DFT results

Ga2TlLa3Pd3 [P3], using the Mg3La3TlGa2 cell parameters by PBE => average DOS within approximately ±0.2 eV of the Fermi level 0.986 states/eV per atom
AlCNi3 [Pm-3m], (001)-plane biaxial strain: -2.25%, cell clamped out of plane by PBE => nearest-neighbor distance averaged over all atoms 2.006 Å, minimum first-shell coordination distance d_min of Ni 1.844 Å, longest Ni bond length in the first coordination shell 1.887 Å
SrAu5 [P6/mmm] by revPBE (remark: doubtful: it includes the strain energy of another functional's geometry) => ΔEf -0.45 eV atom⁻¹
Al7YN8 [P4/mmm] by PBEsol (remark: doubtful: the gap is so narrow that the bands may be inverted) => reciprocal of the direction-averaged inverse hole effective mass 0.614 mₑ